First-principles data

ScPtPd2 [P4/mmm] (at 10 GPa) was studied in HSE06 hybrid DFT, where its mean density of states in a window of roughly ±0.2 eV centred on E$_F$ equals 0.437 states/eV per atom and its mean Fermi velocity ⟨v$_F$⟩ equals 5.464 10⁵ m/s.